First-principles data

DD-r2SCAN gives aluminum at the hafnium position paired with the hydrogen interstitial in m-hafnium(IV) oxide (overall spin moment 1 μB when the defect charge is -1, 0 μB when it is -2, metastable arrangement when it is -1) (remark: one charge is never the lowest (negative U); it has rearranged away from the named sites; the host also self-traps holes; such values missed their lab check) a vertical optical emission energy, defect to valence band, charge -2 before capture of 1.52 eV and a vertical optical transition energy for hole ionization at q = -1 of 5.28 eV.